Simulation summary

With r2SCAN meta-GGA, we obtain for PdRhBaGe2 in I-4m2 a modulus of rigidity (G) of 14.0 GPa, a Young's modulus E of 38.9 GPa, a Poisson's ratio (μ) of 0.39, a density of 7.42 g/cm3, a bulk modulus −V(∂P/∂V) of 58.7 GPa and an AU of 16.